a (11-20)-oriented trigonal HfTa2O6 surface (P-3m1) (5.4 Å thick film) was studied in GGA-PBEsol, where its surface energy γ equals 1.53 J/m². monoclinic GeSnSi4N8 (Pm) was studied in GGA-PBE (remark: doubtful), where its direction-averaged hole mass mh (harmonic mean) equals 1.418 m_e. Within HSE06@PBE, a (10-10)-oriented 4H-silicon carbide surface (H-capped slab of thickness 8.0 Å) is found to have an E_vac − E_CBM of 1.87 eV. A neutral S vacancy in MoSSe (P-6m2) (24-atom cell) was studied in rev-vdW-DF2, where its average outward breathing displacement of the defect's nearest neighbours equals -0.018 Å and its max. displacement of host atoms equals 0.049 Å. Within r²SCAN, a neutral H interstitial defect in monoclinic NaCo5O3F5 (Cm) (28-atom simulation cell) (remark: not the ground state) is found to have a M_tot per cell of 29 μB and a largest atomic spin magnetic moment of 2.511 μB. a (110)-oriented zinc blende gallium nitride surface (7.9 Å thick film) was studied in PBEsol+D3, where its calculated band gap equals 1.61 eV. Experimentally, bulk GaN (cubic, F-43m) has a band gap of 3.23 eV (300 K). Within WC, a (100)-oriented slab of NiCu (slab thickness ca. 8 Å, Miller indices {111} referred to the underlying cubic lattice) is found to have a net spin moment of 0.13 Bohr magnetons per atom. The (001) surface of scheelite-type LuVO4 (I41/a) (8.2 Å film) was studied in vdW-DF2 (remark: doubtful: it includes the strain energy of another functional's geometry), where its surface energy γ equals 0.71 J/m². Within r2SCAN+rVV10, Pt-site Sb (site 1 of 3) in a sheet of Pt4SSe7 (1 out of 8) (remark: doubtful) is found to have a M_tot per cell of 1 μB. Within DFT-LDA, the (010) surface of Cd2ZnSeTe2 (Imm2) (10.9 Å film) is found to have a calculated band gap of 1.01 eV. Within DFT-LDA, a (111)-oriented fluorite-type nickel disilicide surface (15.6 Å thick film) (remark: doubtful: it includes the strain energy of another functional's geometry) is found to have a surface energy γ of 1.28 J/m². A neutral Ge-on-Mo antisite defect (site 2 of 2) in monoclinic W2Mo2GeSi7 (Pm) (24-atom simulation cell) was studied in GGA-PBE, where its DOS near EF (about ±0.4 eV) equals 0.298 states/eV per atom. L10 PdAu was studied in PET-MAD-S 1.6 (machine-learned potential), where its V/N equals 16.3 Å³ per atom. A sheet of Sn2Ge2TeSe7 was studied in GGA-PBEsol, where its E_mix (reference: SnGeSe4 and SnGeTe4 sheets of the same type) equals 15.13 meV/atom. Within GGA-PBEsol, a (001)-oriented slab of WSi2 (tungsten disilicide) (approx. thickness 8 Å, As instead of the outermost Si) is found to have an average nearest-neighbor distance of 2.624 Å, a thickness excluding van der Waals radii of 6.825 Å and a dNN between a substituted site and the rest of the film of 2.708 Å. a (11-20)-oriented trigonal Ga3AsSb2 surface (P3m1) (6.3 Å thick film) was studied in PET-MAD-S 1.6 (machine-learned potential), where its surface energy γ equals 0.59 J/m². a (110)-oriented γ''-iron mononitride surface (7.5 Å thick film) was studied in GGA-PBE (remark: doubtful), where its workfunction equals 5.08 eV. A (001)-oriented slab of Ti3O5 (trititanium pentoxide) (approx. thickness 10 Å, W instead of the outermost Ti) was studied in DFT-LDA, where its calculated band gap equals 0.00 eV. Within SevenNet-l3i5+D3(BJ) (machine-learned potential), a (001)-oriented θ-alumina surface (5.4 Å thick film) is found to have a surface energy γ of 1.27 J/m². When Al2O3 (phase not stated) is measured, the mean surface energy is 0.905 J/m² (polycrystal). a (110)-oriented CsCl-type cesium hydride surface (Pm-3m) (8.2 Å thick film) was studied in HSEsol, where its E_vac − E_VBM equals 3.45 eV. Within rev-vdW-DF2, Si-site Ga (next to 2 Al, 2 Si and 8 Ti) in tetragonal Ti4AlSi3 (I4/mmm) (1 out of 12) is found to have a DOS near EF (about ±0.4 eV) of 0.624 states/eV per atom. cubic Sn3GeTe4 (Pm-3m) was studied in PET-MAD-S 1.6 (machine-learned potential), where its bulk modulus K equals 39 GPa. A nanosheet of Tl2O (thallium(I) oxide) was studied in r²SCAN, where its E_vac − E_VBM equals 5.01 eV. Within mBJ, Sc4InN5 (C2/m) is found to have a calculated width of the largest electronic gap close to EF of 1.675 eV and a calculated energy gap between occupied and unoccupied states of 1.675 eV.